Simulation summary

* PdFe in R-3m, (11-20) surface plane, film thickness 5.4 Å: GGA-PBE surface energy 1.6 J/m²
* Hf2Pt2Se3S5, two-dimensional structure: PET-MAD-S 1.6+D3(BJ) (machine-learned potential) energy of mixing from HfPtSe4 and HfPtS4 as such sheets -14.46 meV/atom
* CdBeSeTe in P3m1, (11-20) surface plane, film thickness 12.5 Å: GGA-PBE calculated smallest direct gap 1.557 eV
* CuGaAsBr in R3m, (11-20) surface plane, film thickness 8.1 Å: PBE+D4 electron affinity 3.9 eV